DFT results

AgTlSe (Pnma), (010) slab, 9.4-Å-thick slab
functional: DFT (PBE)
electron affinity: 3.55 eV

Si2CGe (Pmn21), In substituting for Si (3-fold site), 25% In
functional: DFT (PBEsol)
lattice constant a: 3.323 Å
lattice constant b: 7.320 Å
lattice constant c: 5.363 Å
mean distance from the doped site to its 3 nearest neighbours: 2.235 Å
change in volume per atom: 10.23 %

D023 hafnium trialuminide (I4/mmm), (100) slab, 9.8-Å-thick slab
functional: DFT (r2SCAN)
density of states within about 0.2 eV of the Fermi level: 0.338 states/eV per atom

InAl2N3 (Cmc21), (110) surface, 9.8 Å film
functional: PBE0@PBE
calculated band gap: 3.48 eV

Ta3Hf2MnSb2 (Pm)
functional: DFT (PBE)
density: 13.20 g/cm³
mean distance to the nearest neighbour: 2.709 Å
lattice constant a: 5.218 Å
lattice constant b: 5.365 Å
lattice constant c: 5.385 Å
β of the conventional cell: 90.15 °

InGaAs<sub>2</sub> (Amm2)
functional: DFT (PBE)
calculated gap between filled and empty levels: 0.000 eV

L12-ordered NiPt<sub>3</sub>
functional: MACE-MPA-0 (machine-learned potential)
shear modulus (Hill average): 75.51 GPa
Young's modulus (Hill average): 205.0 GPa
energy of mixing from Pt and Ni in the Fm-3m structure: -62.39 meV/atom

rock-salt CaSe (Fm-3m), P substituting for Se, 1 in 16
functional: DFT (PBE)
remark: doubtful: the moment doesn't fit the electron count, so bands are partly filled on this k-mesh
net spin moment of the cell: 0.777 μB
largest spin moment on one atom: 0.185 μB

InGaSbBi (R3m)
functional: DFT-LDA
remark: without LO-TO splitting
highest zone-center phonon: 197 cm-1

Li3As (Fm-3m), (110) surface, 19.5 Å film
functional: PBE+D3(BJ)
ionization potential: 3.93 eV

Al<sub>5</sub>P<sub>3</sub>As<sub>2</sub> (Imm2), (100) slab, 7.9-Å-thick slab
functional: DFT (r2SCAN)
remark: doubtful: it includes the strain energy of another functional's geometry
surface energy: 0.95 J/m2

Ni2Al5 (I4/mmm)
functional: SevenNet-0 (machine-learned potential)
elastic constant C11: 152.7 GPa
elastic constant C12: 115.1 GPa
elastic constant C13: 83.83 GPa
elastic constant C33: 101.2 GPa
elastic constant C44: -7.19 GPa